First-principles data

Calculations on CoGe2 (space group Fm-3m, cubic) with SCAN+rVV10 yield a formation energy of -0.17 eV/atom.